Formula  Space group  System  Method  Remark  Result
zinc blende silicon carbide  -  B_{C}–Hᵢ pair, minimum-energy configuration at every charge state  r2SCAN meta-GGA  not checked against measurements  relaxation volume (charge 0) 6.4 Å³; slope of the formation energy with tensile biaxial strain in the (001) plane (charge 0, minimum over orientations) -169 meV/%; slope of the formation energy with tensile biaxial strain in the (001) plane (charge 0, maximum over orientations) -99 meV/%; slope of the formation energy with tensile strain under uniaxial stress along [110] (charge 0, minimum over orientations) -101 meV/%; slope of the formation energy with tensile strain under uniaxial stress along [110] (charge 0, maximum over orientations) -53 meV/%
monoclinic HfO2  P21/c  Tc on Hf's site, in its lowest form at each charge  DD-r²SCAN  not checked against measurements  relaxation volume (charge 0) -0.9 Å³
diamond cubic silicon  Fd-3m, cubic  point defect In_{Si}, minimum-energy configuration at every charge state  DD-r²SCAN  -  relaxation volume (charge -1, Fermi level at the valence band top) 11.4 Å³; relaxation volume (charge -1, Fermi level at the conduction band bottom) 14.2 Å³; slope of the formation energy with tensile biaxial strain in the (001) plane (charge -1, Fermi level at the valence band top) -89 meV/%; slope of the formation energy with tensile strain under uniaxial stress along [110] (charge -1, Fermi level at the valence band top) -42 meV/%